First-principles data

amorphous MoO3 with 4.1 OH per nm² (a model of molybdenum's native oxide) versus amorphous SiO2 with 4.1 OH per nm², initial uptake of (ethylcyclopentadienyl)(pyrrolyl)ruthenium with no inhibitor, precursor at 10 Pa
functional: transition-state theory on rev-vdW-DF2//r2SCAN+rVV10 (no better than guessing on published processes)
remark: this method missed its lab check on sticking probabilities; first steps on ideal surfaces, not a film's selectivity; one patch of a glass that a learned potential made; the limits are for a further step that takes 1 s or no time; the slab has a lower form; this approach missed its lab check on selectivity; uptake on SiO2 is rough; uptake on oxidised Mo is rough
log₁₀ of uptake rate on oxidized Mo over SiO2 (lower limit, 150 °C): 0.0
upper limit of log10 of the uptake rate on oxidized Mo over that on SiO2 at 150 °C: 6.9